Calculated properties

CrBrCl (space group #8) by r²SCAN+U+rVV10 shifted to the HSE06 gap -> onset of direct absorption at 1 per μm 3.29 eV, calculated onset above band gap 0.13 eV, onset of direct absorption at 10 per μm 5.64 eV, direct absorption at 589 nm 0.00 per μm, efficiency of an ideal solar cell 0.5 μm thick by direct absorption 1.9 %
tantalite-(Mn) (Ta2MnO6) by r²SCAN+U shifted to the HSE06 gap -> onset of direct absorption at 1 per μm 4.19 eV, calculated onset above band gap 0.04 eV, onset of direct absorption at 10 per μm 4.39 eV, direct absorption at 589 nm 0.00 per μm, efficiency of an ideal solar cell 0.5 μm thick by direct absorption 0.0 %
AlSrH5 (space group #57) by r²SCAN shifted to the HSE06 gap -> onset of direct absorption at 1 per μm 4.63 eV, calculated onset above band gap 0.78 eV, onset of direct absorption at 10 per μm 5.04 eV, direct absorption at 589 nm 0.00 per μm, efficiency of an ideal solar cell 0.5 μm thick by direct absorption 0.0 %
C9H8CuN4O3 (space group #2) by r²SCAN+rVV10 shifted to the HSE06 gap -> onset of direct absorption at 1 per μm 3.43 eV, calculated onset above band gap 0.13 eV, onset of direct absorption at 10 per μm 4.03 eV, direct absorption at 589 nm 0.00 per μm, efficiency of an ideal solar cell 0.5 μm thick by direct absorption 0.8 %
monoclinic CsHSO4 by r²SCAN shifted to the HSE06 gap -> onset of direct absorption at 1 per μm 8.71 eV, calculated onset above band gap 1.33 eV, onset of direct absorption at 10 per μm 9.24 eV, direct absorption at 589 nm 0.00 per μm, efficiency of an ideal solar cell 0.5 μm thick by direct absorption 0.0 %
MnNa2Br2Cl2 (space group #65) by r²SCAN+U+rVV10 shifted to the HSE06 gap -> onset of direct absorption at 1 per μm 5.49 eV, calculated onset above band gap 0.91 eV, onset of direct absorption at 10 per μm 6.24 eV, direct absorption at 589 nm 0.00 per μm, efficiency of an ideal solar cell 0.5 μm thick by direct absorption 0.0 %
Bi4TlF13 (space group #82) by r²SCAN shifted to the HSE06 gap -> onset of direct absorption at 1 per μm 5.59 eV, calculated onset above band gap 0.05 eV, onset of direct absorption at 10 per μm 5.88 eV, direct absorption at 589 nm 0.00 per μm, efficiency of an ideal solar cell 0.5 μm thick by direct absorption 0.0 %
BaCoO2 (space group P3121) by r²SCAN+U shifted to the HSE06 gap -> onset of direct absorption at 1 per μm 3.49 eV, calculated onset above band gap 0.73 eV, onset of direct absorption at 10 per μm 3.94 eV, direct absorption at 589 nm 0.00 per μm, efficiency of an ideal solar cell 0.5 μm thick by direct absorption 1.8 %
CoNdH6 (space group #166) by r²SCAN shifted to the HSE06 gap (remark: 4f levels left out) -> onset of direct absorption at 1 per μm 3.49 eV, calculated onset above band gap 0.77 eV, onset of direct absorption at 10 per μm 3.84 eV, direct absorption at 589 nm 0.00 per μm, efficiency of an ideal solar cell 0.5 μm thick by direct absorption 1.0 %
InRaIO6 (space group #149) by r²SCAN shifted to the HSE06 gap -> onset of direct absorption at 1 per μm 4.69 eV, calculated onset above band gap 0.77 eV, onset of direct absorption at 10 per μm 5.18 eV, direct absorption at 589 nm 0.00 per μm, efficiency of an ideal solar cell 0.5 μm thick by direct absorption 0.0 %
La2NBr2F (space group #72) by r²SCAN shifted to the HSE06 gap -> onset of direct absorption at 1 per μm 4.60 eV, calculated onset above band gap 0.84 eV, onset of direct absorption at 10 per μm 4.86 eV, direct absorption at 589 nm 0.00 per μm, efficiency of an ideal solar cell 0.5 μm thick by direct absorption 0.0 %
RbAgLaCl5 (space group C2/c) by r²SCAN+rVV10 shifted to the HSE06 gap -> onset of direct absorption at 1 per μm 5.05 eV, calculated onset above band gap 0.08 eV, onset of direct absorption at 10 per μm 5.29 eV, direct absorption at 589 nm 0.00 per μm, efficiency of an ideal solar cell 0.5 μm thick by direct absorption 0.0 %